First-principles data

4H-silicon carbide, pair made of a F dopant on a C site and a Mg dopant on a Si site (FC–MgSi), 4H polytype, -1 charge state, at the C site with 4 Si neighbors at 1.89 Å and the Si site with 4 C neighbors at 1.89–1.90 Å; DFT-r2SCAN (remark: such values missed their lab check); initial-state Si 2p binding-energy shift from the perfect crystal (mean over 2 atoms 3.2 Å from the defect's centre): -0.64 eV; initial-state Si 2p binding-energy shift from the perfect crystal (one atom 3.4 Å from the defect's centre): -0.62 eV; initial-state Si 2p binding-energy shift from the perfect crystal (mean over 2 atoms 3.7 Å from the defect's centre): -0.64 eV; initial-state Si 2p binding-energy shift from the perfect crystal (one atom 3.8 Å from the defect's centre): -0.57 eV; initial-state C 1s binding-energy shift from the perfect crystal (one atom 3.8 Å from the defect's centre): 0.08 eV